crystal & system & functional & remark & result \\
\hline
isolated neutral B–Y atom pair & lowest electronic state found, relative to the separate atoms & scalar-relativistic CCSD(T) & not checked against measurements & pair potential V(r) at r = 0.9 Å 62.80 eV; pair potential V(r) at r = 1 Å 38.38 eV; pair potential V(r) at r = 1.1 Å 23.52 eV; pair potential V(r) at r = 1.2 Å 14.57 eV; pair potential V(r) at r = 1.3 Å 9.136 eV; pair potential V(r) at r = 1.4 Å 5.661 eV \\
isolated neutral C–N atom pair & lowest electronic state found, relative to the separate atoms & scalar-relativistic PBE0 & not checked against measurements & pair potential V(r) at r = 0.6 Å 67.46 eV; pair potential V(r) at r = 0.7 Å 30.09 eV; pair potential V(r) at r = 0.8 Å 9.775 eV; pair potential V(r) at r = 0.9 Å -0.724 eV; pair potential V(r) at r = 1 Å -5.676 eV \\
an isolated pair of neutral Tc and Te atoms & lowest electronic state found, relative to the separate atoms & scalar-relativistic Hartree-Fock & not checked against measurements & pair potential V(r) at r = 0.8 Å 638.8 eV; pair potential V(r) at r = 0.9 Å 405.2 eV; pair potential V(r) at r = 1 Å 265.9 eV; pair potential V(r) at r = 1.1 Å 177.5 eV; pair potential V(r) at r = 1.2 Å 119.4 eV; pair potential V(r) at r = 1.3 Å 81.31 eV \\
isolated neutral Cl–Pd atom pair & lowest electronic state found, relative to the separate atoms & scalar-relativistic r2SCAN & not checked against measurements & pair potential V(r) at r = 0.6 Å 814.3 eV; pair potential V(r) at r = 0.7 Å 492.3 eV; pair potential V(r) at r = 0.8 Å 292.4 eV; pair potential V(r) at r = 0.9 Å 173.6 eV; pair potential V(r) at r = 1 Å 105.3 eV; pair potential V(r) at r = 1.1 Å 65.27 eV \\
isolated neutral Li–Mo atom pair & lowest electronic state found, relative to the separate atoms & scalar-relativistic ωB97M-V & not checked against measurements & pair potential V(r) at r = 1.4 Å 5.716 eV; pair potential V(r) at r = 1.5 Å 4.454 eV; pair potential V(r) at r = 1.6 Å 3.045 eV; pair potential V(r) at r = 1.8 Å 1.130 eV; pair potential V(r) at r = 2 Å -0.006 eV; pair potential V(r) at r = 2.2 Å -0.651 eV \\
isolated neutral Li–Xe atom pair & lowest electronic state found, relative to the separate atoms & scalar-relativistic MP2 & not checked against measurements; less sure, as one determinant describes the pair poorly & pair potential V(r) at r = 0.1 Å 10757.9 eV \\
isolated neutral Ar–Kr atom pair & lowest electronic state found, relative to the separate atoms & scalar-relativistic PBE0 & the same calculation in r2SCAN missed its lab check on noble gases' repulsion below 80 eV & pair potential V(r) at r = 0.2 Å 11815.8 eV; pair potential V(r) at r = 0.25 Å 7227.6 eV; pair potential V(r) at r = 0.3 Å 4711.1 eV; pair potential V(r) at r = 0.35 Å 3253.5 eV; pair potential V(r) at r = 0.4 Å 2351.3 eV; pair potential V(r) at r = 0.45 Å 1713.6 eV \\
an isolated pair of neutral W and Au atoms & lowest electronic state found, relative to the separate atoms & scalar-relativistic r2SCAN & not checked against measurements & pair potential V(r) at r = 1 Å 311.3 eV \\
isolated neutral B–Sb atom pair & lowest electronic state found, relative to the separate atoms & scalar-relativistic MP2 & not checked against measurements & pair potential V(r) at r = 0.125 Å 11575.7 eV; pair potential V(r) at r = 0.15 Å 8440.1 eV; pair potential V(r) at r = 0.2 Å 4966.6 eV; pair potential V(r) at r = 0.25 Å 3118.5 eV; pair potential V(r) at r = 0.3 Å 2050.4 eV; pair potential V(r) at r = 0.35 Å 1412.7 eV \\
isolated neutral Ne–Hg atom pair & lowest electronic state found, relative to the separate atoms & scalar-relativistic PBE0 & not checked against measurements & pair potential V(r) at r = 0.25 Å 7689.2 eV; pair potential V(r) at r = 0.3 Å 4933.9 eV; pair potential V(r) at r = 0.35 Å 3323.2 eV; pair potential V(r) at r = 0.4 Å 2329.3 eV; pair potential V(r) at r = 0.45 Å 1675.2 eV; pair potential V(r) at r = 0.5 Å 1224.4 eV \\
an isolated pair of neutral F and Tc atoms & lowest electronic state found, relative to the separate atoms & scalar-relativistic MP2 & not checked against measurements & pair potential V(r) at r = 0.3 Å 2988.9 eV; pair potential V(r) at r = 0.35 Å 2032.3 eV; pair potential V(r) at r = 0.4 Å 1438.5 eV; pair potential V(r) at r = 0.45 Å 1050.5 eV; pair potential V(r) at r = 0.5 Å 778.8 eV; pair potential V(r) at r = 0.6 Å 423.7 eV \\
isolated neutral Zn–Ga atom pair & lowest electronic state found, relative to the separate atoms & scalar-relativistic CCSD(T) & not checked against measurements & pair potential V(r) at r = 0.7 Å 470.3 eV; pair potential V(r) at r = 0.8 Å 282.5 eV; pair potential V(r) at r = 1 Å 101.5 eV; pair potential V(r) at r = 1.1 Å 62.01 eV; pair potential V(r) at r = 1.2 Å 39.04 eV; pair potential V(r) at r = 1.3 Å 25.22 eV \\
an isolated pair of neutral N and Rb atoms & lowest electronic state found, relative to the separate atoms & scalar-relativistic ωB97M-V & not checked against measurements & pair potential V(r) at r = 0.45 Å 764.5 eV; pair potential V(r) at r = 0.5 Å 568.3 eV; pair potential V(r) at r = 0.6 Å 333.4 eV; pair potential V(r) at r = 0.7 Å 202.6 eV; pair potential V(r) at r = 0.8 Å 122.0 eV; pair potential V(r) at r = 0.9 Å 72.61 eV \\
isolated neutral Ir–Tl atom pair & lowest electronic state found, relative to the separate atoms & scalar-relativistic Hartree-Fock & not checked against measurements; lacks spin-orbit coupling, which matters here & pair potential V(r) at r = 1.2 Å 154.5 eV; pair potential V(r) at r = 1.3 Å 102.2 eV; pair potential V(r) at r = 1.4 Å 68.01 eV; pair potential V(r) at r = 1.5 Å 45.41 eV; pair potential V(r) at r = 1.6 Å 30.35 eV; pair potential V(r) at r = 1.8 Å 13.02 eV \\
isolated neutral K–Cu atom pair & lowest electronic state found, relative to the separate atoms & scalar-relativistic Hartree-Fock & not checked against measurements & pair potential V(r) at r = 0.2 Å 10323.0 eV; pair potential V(r) at r = 0.25 Å 6366.5 eV; pair potential V(r) at r = 0.3 Å 4087.8 eV; pair potential V(r) at r = 0.35 Å 2751.4 eV; pair potential V(r) at r = 0.4 Å 1939.5 eV; pair potential V(r) at r = 0.45 Å 1419.1 eV \\
isolated neutral Co–Cd atom pair & lowest electronic state found, relative to the separate atoms & scalar-relativistic MP2 & not checked against measurements; less sure, as one determinant describes the pair poorly & pair potential V(r) at r = 1.3 Å 40.42 eV; pair potential V(r) at r = 1.4 Å 26.86 eV \\